vdW-DF-cx run on BaW2O6 (C2/m, monoclinic), Cs(Ba) defect, 1 in 4 (remark: doubtful: it includes the strain energy of another functional's geometry) finished: substitution energy = 4.2 eV